Simulation summary

triclinic ScSeS (space group P1̄) by r²SCAN+SOC -> undoped Seebeck coefficient (900 K) 38 μV/K
monoclinic SnCdSbP (space group Cc) by HSE06+SOC -> undoped Seebeck coefficient (third, 300 K) -786 μV/K, undoped Seebeck coefficient (third, 600 K) -408 μV/K, undoped Seebeck coefficient (third, 900 K) -270 μV/K
hexagonal NiTm₂As₂ (space group P6₃/mmc) by r²SCAN+SOC (remark: The undoped crystal's own electrons and holes change the coefficient by 10 μV/K or more up to 10²¹ per cm³ at 300 K, up to 10²¹ at 600 K and up to 10²¹ at 900 K, and the second set's often at heavier doping and lower temperature too. Those values, of which some even have their sign reversed, hang on the overlap, and on giving electrons and holes the same relaxation time. r2SCAN can close a real gap. In the DFT code and without spin-orbit coupling, HSE06 gives these bands no gap) -> undoped Seebeck coefficient (a, 300 K) -9 μV/K, undoped Seebeck coefficient (a, 600 K) -16 μV/K, undoped Seebeck coefficient (a, 900 K) -19 μV/K, undoped Seebeck coefficient (c, 300 K) -13 μV/K, undoped Seebeck coefficient (c, 600 K) -31 μV/K, undoped Seebeck coefficient (c, 900 K) -51 μV/K
cubic Ag₂Li₃Ge₃ (space group Pn3̄m) by r²SCAN+SOC (remark: The undoped crystal's own electrons and holes change the coefficient by 10 μV/K or more up to 10²¹ per cm³ at 300 K, up to 10²¹ at 600 K and up to 10²¹ at 900 K, and the second set's often at heavier doping and lower temperature too. Those values, of which some even have their sign reversed, hang on the overlap, and on giving electrons and holes the same relaxation time. r2SCAN can close a real gap. HSE06 gives these bands no gap) -> undoped Seebeck coefficient (300 K) -22 μV/K, undoped Seebeck coefficient (600 K) -19 μV/K, undoped Seebeck coefficient (900 K) -19 μV/K